Calculated properties

## Hf4Ag3PdCu4 [#107]
PBEsol results
isotropic aggregate VP: 4.128 km s⁻¹
isotropic aggregate VS: 1.848 km s⁻¹
θD^el: 245.6 K

## Fe3PtN [#221]
PET-OMat-S (machine-learned potential) results
isotropic aggregate VP: 4.851 km s⁻¹
isotropic aggregate VS: 2.356 km s⁻¹
θD^el: 349.1 K

## Ga3FeN4 [#215]
PBEsol results
remark: not the ground state
isotropic aggregate VP: 7.139 km s⁻¹
isotropic aggregate VS: 3.832 km s⁻¹
θD^el: 565.8 K

## K2Pd2CoS4 [#69]
PBEsol results
isotropic aggregate VP: 3.134 km s⁻¹
isotropic aggregate VS: 1.427 km s⁻¹
θD^el: 170.6 K

## Ga2Al2S2Te3Se [P1]
PBEsol results
isotropic aggregate VP: 3.397 km s⁻¹
isotropic aggregate VS: 2.017 km s⁻¹
θD^el: 221.4 K

## ordered LaGaTeSe0.5S0.5 [#6]
PBEsol results
isotropic aggregate VP: 3.975 km s⁻¹
isotropic aggregate VS: 2.265 km s⁻¹
θD^el: 254.4 K

## PdPt5AlIn [#71]
PBEsol results
isotropic aggregate VP: 4.517 km s⁻¹
isotropic aggregate VS: 2.221 km s⁻¹
θD^el: 299.7 K

## rock-salt SnTe [#225]
PBEsol results
isotropic aggregate VP: 3.641 km s⁻¹
isotropic aggregate VS: 2.144 km s⁻¹
θD^el: 224.9 K
experiment: longitudinal speed of sound = 3.005 km/s, transverse speed of sound = 1750 m/s, or 1.75 km/s (ultrasonic pulse echo), Debye temperature = 170.5 K (NaCl structure, from elastic constants, from room-temperature elastic constants)

## BaAgSi [#198]
PET-MAD-S 1.6 (machine-learned potential) results
isotropic aggregate VP: 3.656 km s⁻¹
isotropic aggregate VS: 1.855 km s⁻¹
θD^el: 204.9 K

## Ru2Sn3Pb [#42]
PBEsol results
isotropic aggregate VP: 4.437 km s⁻¹
isotropic aggregate VS: 2.418 km s⁻¹
θD^el: 297.1 K

## ordered Li2Te0.25S0.75 [#221]
PBEsol results
isotropic aggregate VP: 5.694 km s⁻¹
isotropic aggregate VS: 3.502 km s⁻¹
θD^el: 449.2 K

## Ba3SrCu2As2O2 [Pm]
PBEsol results
isotropic aggregate VP: 4.024 km s⁻¹
isotropic aggregate VS: 2.263 km s⁻¹
θD^el: 263.7 K